1. Zr2TaAu in P4/mmm, no. 123: EAM (force field) shear modulus (Hill average) 32.05 GPa, Young's modulus (Hill average) 88.79 GPa, elastic constant C11 156.4 GPa, elastic constant C12 109.7 GPa, elastic constant C13 122.4 GPa, elastic constant C33 138.8 GPa
2. NaLiTiCrSe4 in P2/m, no. 10, 1 + 1 superlattice: MACE-MPA-0 (machine-learned potential) shear modulus (Hill average) 26.69 GPa, Young's modulus (Hill average) 67.42 GPa, highest zone-centre vibration of the computed cell 250.0 cm⁻¹, Poisson's ratio (Hill average) 0.263, longitudinal speed of sound in a polycrystal 4.258 km/s, transverse speed of sound in a polycrystal 2.414 km/s